{"formula": "wurtzite silicon carbide", "case": "initial structure: wurtzite", "xc": "AM05", "remark": "doubtful: it includes the strain energy of another functional's geometry", "energy relative to the Pmma phase [meV/atom]": -725.9}
{"formula": "wurtzite Si0.5Ge0.5", "xc": "GFN1-xTB (tight binding)", "energy relative to the Pmma phase [meV/atom]": 27.28}
{"formula": "ordered Sr0.5Ca0.5", "sg": "R-3m", "xc": "PBE", "remark": "doubtful: it includes the strain energy of another functional's geometry", "energy relative to the Pmma phase [meV/atom]": 9.39}
{"formula": "NbAg", "sg": "Pm-3m", "xc": "PET-OMAD-S (machine-learned potential)", "energy relative to the Pmma phase [meV/atom]": 237.6}
{"formula": "ordered Si0.5Sn0.5", "sg": "Fm-3m", "xc": "r2SCAN", "remark": "doubtful: it includes the strain energy of another functional's geometry", "energy relative to the Pmma phase [meV/atom]": -96.13}
{"formula": "CrMnTe2", "sg": "P-3m1", "xc": "MACE-MPA-0 (machine-learned potential)", "remark": "doubtful: it relaxed to a cell whose proportions differ from the given one's by over 8%", "energy relative to the Pmma phase [meV/atom]": -2.78}